## Au₅BaSn₂ (space group Immm, no. 71)
DFT (r2SCAN) results
computed band gap E_g: 0.00 eV

## Al₃Ga (space group I4/mmm, no. 139)
DFT (r2SCAN) results
volume-normalized absorption cross section of a small nanosphere in water (400–700 nm): 2.2 μm²/μm³
volume-normalized absorption cross section of a small nanosphere in water (700–1350 nm): 0.94 μm²/μm³

## C6H18Cl2N6Pt (space group P21/c)
r2SCAN+rVV10 results
d_NN(N–H): 1.01 Å
d_NN(C–H): 1.09 Å
d_NN(C–N): 1.32 Å
d_NN(Pt–N): 2.02 Å
d_NN(Pt–Cl): 2.30 Å

## InMg₂Tl (space group R3̄m, no. 166)
DFT (r2SCAN) results
unscreened free-carrier plasma energy ħω_p: 7.82 eV
minimum unscreened plasma energy over polarizations: 6.84 eV
lowest-energy plasmon: 10.98 eV
Q_LSP (−ε′/ε″) at 633 nm: 0.76
solar absorptance α_s (opaque): 21 %
VLT (10 nm film): 15 %

## Sn₅Te₆ (space group C2/m, no. 12)
r2SCAN+rVV10 results
intraband plasma frequency: 2.82 eV
Fermi velocity v_F (rms): 4.66 ×10⁵ m/s
electrical resistivity times electron MFP: 31.9 ×10⁻¹⁶ Ω m²
lowest free-carrier plasma energy: 2.70 eV
maximum Drude plasma frequency: 2.90 eV
resistivity × MFP along the best axis: 29.9 ×10⁻¹⁶ Ω m²

## NaO₄PZn (space group P2₁/c, no. 14)
DFT (r2SCAN) results
abs(C_Q) for Zn: 4.19 MHz
highest NQR transition frequency for Zn: 1.12 MHz
V_zz(P): 0.70 ×10²¹ V/m²
P-site field-gradient asymmetry parameter: 0.07

## Br₄LiNa₂Tl (space group Cmcm, no. 63)
hybrid DFT (HSE06) results
computed lowest direct bandgap: 5.02 eV
computed E_g^SOC: 4.55 eV
computed lowest direct bandgap including spin-orbit interaction: 4.67 eV

## Y4Al2O (space group I4/mmm)
DFT (r2SCAN) results
ε″ (interband, 0.5 eV): 27
ε″ (interband, 0.75 eV): 40
ε″ (interband, 1 eV): 36
ε″ (interband, 1.25 eV): 36
ε″ (interband, 1.5 eV): 18
ε″ (interband, 2 eV): 14